Computed values

- L21 ZrCu$_{2}$Al: MACE-MPA-0 (machine-learned potential) formation energy from the elements -0.37 eV atom⁻¹
- W2Mo2STe7, sheet, +0.75% biaxial strain in its plane: DFT (LDA) (remark: doubtful) workfunction 4.71 eV
- Co8Si3Ge (Pm), spins ferromagnetic: DFT-PBEsol DOS within ~0.4 eV of E$_{F}$ 0.996 states/eV per atom, spin polarization ratio near the Fermi energy -7.29 %, maximum atom-resolved spin moment 0.353 Bohr magnetons
- Sc$_{2}$InGaN$_{4}$ (Cmmm): SevenNet-l3i5 (machine-learned potential) formation energy from the elements -0.88 eV atom⁻¹
- hexagonal Pt$_{2}$Si, +2.4% biaxial strain in the (0001) plane: DFT-PBEsol a-axis length 6.647 angstrom, c-axis lattice parameter 3.412 angstrom, theoretical density 15.96 g/cm3, mean nearest-neighbour (NN) spacing 2.440 angstrom, minimum first-shell coordination distance d$_{min}$ of Pt 2.394 angstrom, longest Pt bond length in the first coordination shell 2.830 angstrom; vs measured: unstrained Pt2Si (C22, P-62m): a = 6.525, c = 3.603 Å; unstrained Pt2Si (β, Fe2P type, P-62m): density 16.271 g/cm³ (X-ray density)
- CaAuAs (P63/mmc): vdW-DF-cx (remark: without LO-TO splitting) top zone-centre optical mode 227 1/cm
- GeSe, 2D form, -3% biaxial strain in its plane: DFT-PBE (remark: doubtful: the k-points may have missed a band edge, or a crossing of bands) ionization energy 4.48 eV
- In$_{2}$Ga$_{2}$P$_{3}$As (R3m), +3% biaxial strain in the (0001) plane: GFN1-xTB (tight binding) average volume per atom 25.2 Å³ per atom
- Pd$_{2}$Ni$_{2}$SiGe$_{3}$ (Pm), +1% biaxial strain in the (001) plane: SevenNet-l3i5 (machine-learned potential) ΔE vs. the undeformed cell 0.574 meV/atom, mean in-plane stress (negative in compression) 0.599 GPa
- Pt$_{4}$SiGe$_{3}$ (I4mm): MACE-MPA-0 (machine-learned potential) formation energy from the elements -0.42 eV atom⁻¹
- W5Mo2 (Fmmm), -3% biaxial strain in the (001) plane: DFT-PBE average volume per atom 15.5 Å³ per atom
- ScAlO$_{3}$ (R3): DFT-PBE (remark: doubtful) m$_{h}$* (harmonic average over directions) 1.308 m_0
- Ba$_{2}$TiSnO$_{6}$ (P4/mmm): hybrid DFT (HSE06) calculated bandgap 3.89 eV
- AsAlN2 (P3m1): SevenNet-l3i5 (machine-learned potential) (remark: doubtful: it relaxed to a cell whose proportions differ from the given one's by over 8%) stiffness matrix element C11 204.9 GPa, stiffness matrix element C12 94.15 GPa, stiffness matrix element C13 33.53 GPa, stiffness matrix element C33 221.6 GPa, stiffness matrix element C44 -7.19 GPa
- Na$_{3}$LiCl$_{3}$I (R3m), +1% biaxial strain in the (0001) plane: DFT-PBEsol m$_{h}$* (harmonic average over directions) 0.661 m_0, ΔE vs. the undeformed cell 0.553 meV/atom, mean in-plane stress (negative in compression) 0.427 GPa
- CoFe (P$\bar{6}$m2): LAK (remark: doubtful) DOS within ~0.2 eV of E$_{F}$ 1.753 states/eV per atom, mean magnitude of the group velocity on the Fermi surface 2.497 10⁵ m/s
- Ge$_{5}$Si (Imm2), -3% uniaxial strain along [100]: RPBE calculated bandgap 0.00 eV
- Li$_{2}$AgP (Cmcm): MACE-MPA-0 (machine-learned potential) (remark: without LO-TO splitting) top zone-centre optical mode 392 1/cm
- Hg4S3Se (P3m1): DFT (r2SCAN) lowest zone-centre optic mode frequency (negative when imaginary) 17.51 1/cm
- GeSi$_{4}$C$_{5}$ (P3m1): PET-MAD-S 1.6 (machine-learned potential) lowest zone-centre optic mode frequency (negative when imaginary) 132.8 1/cm
- Ga$_{3}$PAs$_{2}$ (P3m1), at 2 GPa: PET-OMat-S (machine-learned potential) average volume per atom 22.1 Å³ per atom
- cubic SrF2 (Fm-3m), +0.5% biaxial strain in the (110) plane: DFT (r2SCAN) (remark: without LO-TO splitting) top zone-centre optical mode 290 1/cm; vs measured: unstrained SrF2 (fluorite, Fm-3m): highest zone-centre phonon 383 cm⁻¹ (300 K)
- Cd$_{5}$S$_{2}$Se$_{2}$Te (I$\bar{4}$m2): mBJ (remark: doubtful) m$_{h}$* (harmonic average over directions) 0.532 m_0
- RuNi (Cmmm): DFT (LDA) formation energy from the elements 0.38 eV atom⁻¹